Crystal & Space group & Theory & Remark & Mixing enthalpy with respect to F-43m GaAs and F-43m BAs [meV/atom] \\
\hline
GaBAs2 & P-4m2 & TPSS & doubtful: the cell and its end members may not have kept one structure & 186.6 \\